formula	system	method	remark	FS segregation energy with the solute staying at the site exposed by cleavage, substitutional site in bulk Cu as zero (negative = bound) [eV]
Si segregated at the Σ3 (112)[1$\bar{1}$0] symmetric tilt grain boundary in fcc Cu	one solute atom per 0.63 nm²	DFT-r2SCAN	not checked against measurements	-0.41